r²SCAN predicts that Zn2TeO5 [C2/c] has a [101]-direction electron mass of 0.27 m_0, a b-axis electron effective mass of 0.29 m_0 and an electron effective mass m_e* at 20° to [10−1] of 0.30 m_0.

r²SCAN+rVV10 gives Rb3Cu3P2 [R-3m] an in-plane (ab) electron effective mass of 0.43 m_0 and an electron effective mass along c of 0.49 m_0.